{"formula": "MgTl₂Po₂", "sg": "Ibam, orthorhombic", "xc": "r²SCAN+rVV10", "theoretical minimum direct band gap with spin-orbit coupling [eV]": 0.74}